DFT results

In2 Nb1 Rh3 (P4/mmm)
functional: HSE06 hybrid DFT
remark: without LO-TO splitting
top optical phonon: 226 cm⁻¹